Simulation summary

| Formula | Case | Functional | Net spin on the atom (in its Voronoi cell) [electrons] |
|---|---|---|---|
| Si | C_i–B_Si, charge 0, spin 1/2, about C2v symmetry, nucleus: Si with 1 B at 2.04 Å and 3 Si at 2.34 to 2.39 Å, 2.97 Å from the atom with the most spin, mean of 2 alike | PBEsol on HSE06 geometries | 0.054 |